| Formula | Case | Theory | Remark | Result |
|---|---|---|---|---|
| Ru on S's site in free-standing monolayer 2H-MoS2 | - | HSE | such sites, shapes and spins missed their lab check | net spin moment (charge +1) 3 μB; distance from the Ru atom to its nearest neighbour, Mo (charge +1) 2.66 Å; Bader charge of the Ru atom (charge +1) 0.32 e; net spin moment (charge 0) 2 μB; distance from the Ru atom to its nearest neighbour, Mo (charge 0) 2.65 Å; Bader charge of the Ru atom (charge 0) 0.13 e |
| H-terminated InN(0001) apart from the reaction site | reaction NH3(g) + CH3* → NH2* + CH4(g) (exchange with a surface group; the molecule's H atom bonds to the surface group's C atom, and the rest of the molecule stays on the surface) at a surface In atom, H on three top atoms in four, a neighbouring In bears H, 1.30 nm² cell | rev-vdW-DF2//r2SCAN+rVV10 | not checked against measurements | adsorption energy before reaction (negative if bound) -1.40 eV; reaction energy (from the separated reactants to the separated products) -0.77 eV; reaction energy (from the separated reactants to the adsorbed products, before desorption) -1.02 eV; desorption energy of the gaseous product 0.25 eV |